Simulation summary

rev-vdW-DF2 predicts that atomic N adsorbed on Ir(111) precovered with 9.7 O per nm² (1.03 nm² cell) (remark: the layer rearranges into a higher form than its reference, and a lower one may exist; the search may have missed a lower arrangement of the layer) has a shortest adsorbate-to-substrate N–Ir bond distance of 1.98 Å.